Calculated properties

Compound, Space group, Method, Result
Al2 La2 Pd1 Pt3, P3m1, r²SCAN, interband ε2 at 3 eV 12; interband ε2 at 5 eV 6.3
PtAu, Cmmm, r²SCAN, interband ε2 at 0.5 eV 55; interband ε2 at 0.75 eV 40; interband ε2 at 1 eV 26; interband ε2 at 1.25 eV 24; interband ε2 at 1.5 eV 21; interband ε2 at 2 eV 16
Ag2 Pd5 Sb1, I4/mmm, r²SCAN, interband ε2 at 0.5 eV 48; interband ε2 at 0.75 eV 41; interband ε2 at 1 eV 44; interband ε2 at 1.25 eV 45; interband ε2 at 1.5 eV 31; interband ε2 at 2 eV 19
Ca1 Pd1 Si1, P2₁3, r²SCAN, interband ε2 at 3 eV 9.3; interband ε2 at 5 eV 4.9
O1 Sc4 Sn1 Zn1, Cmcm, r²SCAN, interband ε2 at 0.5 eV 21; interband ε2 at 0.75 eV 40; interband ε2 at 1 eV 40; interband ε2 at 1.25 eV 31; interband ε2 at 1.5 eV 20; interband ε2 at 2 eV 15
Al3 Au1 Ti2, R3̄m, r²SCAN, interband ε2 at 0.5 eV 54; interband ε2 at 0.75 eV 40; interband ε2 at 1 eV 31; interband ε2 at 1.25 eV 26; interband ε2 at 1.5 eV 23; interband ε2 at 2 eV 21
Ag2 Au5 Pd5, C2/m, r²SCAN, interband ε2 at 0.5 eV 30; interband ε2 at 0.75 eV 23; interband ε2 at 1 eV 27; interband ε2 at 1.25 eV 24; interband ε2 at 1.5 eV 20; interband ε2 at 2 eV 15
Ru2 Sn1 Y3, P4/mmm, r²SCAN, interband ε2 at 3 eV 14; interband ε2 at 5 eV 6.6
Ho1 Ni2 Si2, I4/mmm, r²SCAN, interband ε2 at 3 eV 9.8; interband ε2 at 5 eV 7.9
Al5 La1 Pd3, Cmcm, r²SCAN, interband ε2 at 0.5 eV 85; interband ε2 at 0.75 eV 61; interband ε2 at 1 eV 43; interband ε2 at 1.25 eV 28; interband ε2 at 1.5 eV 18; interband ε2 at 2 eV 12
ScNb, P21/m, r²SCAN, interband ε2 at 3 eV 17; interband ε2 at 5 eV 7.8
Au3 In1 Mg2 Sr3, Amm2, r²SCAN, interband ε2 at 0.5 eV 97; interband ε2 at 0.75 eV 50; interband ε2 at 1 eV 28; interband ε2 at 1.25 eV 21; interband ε2 at 1.5 eV 16; interband ε2 at 2 eV 13